DFT results

alpha-quartz SiO2, As–Hf complex (As(Si)–Hf(Si)) / HSE06 (remark: shallow levels aren't counted) / max. stable charge state 1 e
4H-SiC (space group P63mc), N–O complex (N(C)–O(C)) / HSE06 (remark: shallow levels aren't counted) / max. stable charge state 3 e / lowest charge at which the defect is stable -1 e